Simulation summary

compound; system; theory; remark; result
β-TeO3(01-12) on orthorhombic Y3GaO6(110); -; r2SCAN+rVV10 with HSE06 band edges; -; "valence offset (film less substrate) -1.77 eV; conduction offset (film less substrate) -4.06 eV"
tetragonal TiAl3(101)/rhombohedral RbDyO2(10-14) interface; -; r2SCAN+rVV10 with HSE06 band edges; "this method failed a lab check: a barrier's change between two metals on one substrate; 4f levels left out"; "electron barrier 0.83 eV; hole barrier 4.21 eV"
β-Ga2O3(100) with a TiAl3 overlayer; -; r2SCAN; -; interface energy -2.25 J/m²
I4/mmm MoSi2(101) on R-3m Sb2Te3(0001); -; r2SCAN+rVV10; -; "shortest distance across 2.54 Å; interface dipole 0.65 eV"
β-Ga2O3(001) with a Tl overlayer; -; r2SCAN; -; interface energy 1.48 J/m²
crystalline Hf3TiN4 on amorphous HfO2 with 2 O/nm² between them; -; r2SCAN with HSE06 band edges; "a learned potential made the glass; doubtful"; hole barrier 4.118 eV
a-BaO on top of InAs; -; dielectric-dependent PBE0; "a learned potential made the glass; this method failed its lab check"; calculated insulator gap 3.697 eV
orthorhombic LaGaO3(100)/cubic CdTe(110) stack; -; r2SCAN+rVV10; -; "work of separation 0.68 J/m²; shortest distance across 2.21 Å; interface dipole -0.36 eV"
Mg_Ga substitutional defect at the interface between Pt(001) and GaAs(001); 1.56×10¹⁴ atoms/cm²; r2SCAN; "an idealized interface; this method failed its lab check on Si and Ge"; "energy relative to the main interface site (in place of Ga, in the interior of GaAs) 0.57 eV; energy relative to the main interface site (in place of Ga, in the seventh atomic layer of GaAs) 0.44 eV; energy relative to the main interface site (in place of Ga, in the third atomic layer of GaAs) 0.00 eV; energy relative to the main interface site (in place of Ga, in the first atomic layer of GaAs) 0.24 eV"
cubic AlAs(110) on orthorhombic LaFeO3(100); -; r2SCAN+rVV10 with HSE06 band edges; -; "valence offset (film less substrate) 2.54 eV; conduction offset (film less substrate) 0.86 eV"
orthorhombic PdSi(011)/cubic CdS(110) interface; -; r2SCAN+rVV10 with HSE06 band edges; this method failed a lab check: a barrier's change between two metals on one substrate; "electron barrier 0.18 eV; hole barrier 1.93 eV"
Ge_Si at the TiSi(001)/Si(111) interface; 0.49×10¹⁴ atoms/cm²; r2SCAN; "the contact is strongly strained; an idealized interface; this method failed its lab check"; "segregation energy (from the interior of Si) -0.09 eV; segregation energy (from the interior of TiSi) -0.31 eV"